Task: estimate the GGA-PBEsol result for cubic Al2NiPt in #225.
Answer: E_f -0.83 eV atom⁻¹

Task: estimate the r2SCAN+D3(BJ) result for CaZrP2O8 in C2/m.
Answer: E_f -3.06 eV atom⁻¹

Task: estimate the GGA-PBEsol result for orthorhombic TiNbSi4 in #38.
Answer: E_f -0.59 eV atom⁻¹

Q: What does GGA-PBEsol give for cubic RhYLiAs in #216?
A: The E_f is -0.81 eV atom⁻¹.

Q: What does LDA give for tetragonal Al6IrAgNi2Pt2 in #107 (remark: doubtful: it includes the strain energy of another functional's geometry)?
A: The E_f is -0.69 eV atom⁻¹.

Task: estimate the r²SCAN result for hexagonal InNb4C2Se in #187.
Answer: E_f -0.67 eV atom⁻¹

Task: estimate the r2SCAN+rVV10 result for Ti2GeSi in Pmma.
Answer: E_f -0.46 eV atom⁻¹

Task: estimate the r²SCAN result for TiAl3 in P63/mmc.
Answer: E_f -0.36 eV atom⁻¹
As measured, TiAl3 (DO22, I4/mmm) has a formation enthalpy of -146.4 kJ/mol (298 K).

Q: What does r2SCAN+D3(BJ)-ATM give for cubic AgPd2Mg in #225?
A: The E_f is -0.44 eV atom⁻¹.

Task: estimate the GGA-PBEsol result for hexagonal Sc2SbSe in #187.
Answer: E_f -1.31 eV atom⁻¹

Task: estimate the r2SCAN+SOC result for rhombohedral ZnAg2Sr in #160.
Answer: E_f -0.19 eV atom⁻¹

Task: estimate the HSE result for tetragonal SnCeO4 in #123 (1/1 superlattice).
Answer: E_f -2.41 eV atom⁻¹

Task: estimate the rMS-RPBEl result for tetragonal AlCuTa in #129 (remark: doubtful: it includes the strain energy of another functional's geometry).
Answer: E_f -0.07 eV atom⁻¹

Task: estimate the optB88-vdW result for triclinic CdZn5S2Se4 in #1 (remark: doubtful: it includes the strain energy of another functional's geometry).
Answer: E_f -0.75 eV atom⁻¹

Q: What does HSE06+D3(BJ) give for trigonal Pt2SnSe6 in #164?
A: The E_f is -0.45 eV atom⁻¹.

Task: estimate the r2SCAN+SOC result for Pb3MgSe4 in P4/mmm.
Answer: E_f -0.73 eV atom⁻¹

Q: What does r2SCAN+rVV10 give for tetragonal BeS in #136?
A: The E_f is -1.23 eV atom⁻¹.
Experiment gives BeS (sphalerite, F-43m) a formation enthalpy of -56.1 kcal/mol, or -1.22 eV/atom (powder).

Task: estimate the MACE-MPA-0 (machine-learned potential) result for AgZnScSe3 in Cm.
Answer: E_f -0.87 eV atom⁻¹

Task: estimate the rVV10 result for SrNiCuAl in R3m.
Answer: E_f -0.32 eV atom⁻¹

Task: estimate the LDA result for Zr5MoC2N4 in P-6m2 (remark: doubtful: it includes the strain energy of another functional's geometry).
Answer: E_f -1.38 eV atom⁻¹

Q: What does PET-OMAD-S (machine-learned potential) give for Pb2ZnSnSe4 in P2/m?
A: The E_f is -0.44 eV atom⁻¹.

Q: What does HSE give for tetragonal Pd2LaMgLi in #119?
A: The E_f is -0.73 eV atom⁻¹.

Task: estimate the GGA-PBEsol result for orthorhombic InAl3AsBi3 in #38.
Answer: E_f 0.01 eV atom⁻¹

Task: estimate the r²SCAN result for rhombohedral LuCaSeS in #160.
Answer: E_f -2.16 eV atom⁻¹

Task: estimate the SevenNet-0 (machine-learned potential) result for tetragonal Sb2O2Se in #139.
Answer: E_f -0.89 eV atom⁻¹

Q: What does GGA-PBEsol give for rhombohedral Li2NaAs in #160?
A: The E_f is -0.55 eV atom⁻¹.

Task: estimate the rVV10 result for WVSe3Te in P3m1.
Answer: E_f -0.42 eV atom⁻¹

Task: estimate the rev-vdW-DF2 result for RuCu2Al in Pmmm (remark: doubtful: it includes the strain energy of another functional's geometry).
Answer: E_f -0.19 eV atom⁻¹

Task: estimate the HSE result for Ga4P3Sb in R3m (remark: doubtful: it includes the strain energy of another functional's geometry).
Answer: E_f -0.38 eV atom⁻¹

Q: What does PET-MAD-S 1.6 (machine-learned potential) give for RaAu2Br6 in Immm?
A: The E_f is -1.04 eV atom⁻¹.

Task: estimate the GGA-PBEsol result for tetragonal CoAgB in #129.
Answer: E_f 0.03 eV atom⁻¹

Task: estimate the GGA-PBEsol result for orthorhombic Cs2TeS2 in #36.
Answer: E_f -0.88 eV atom⁻¹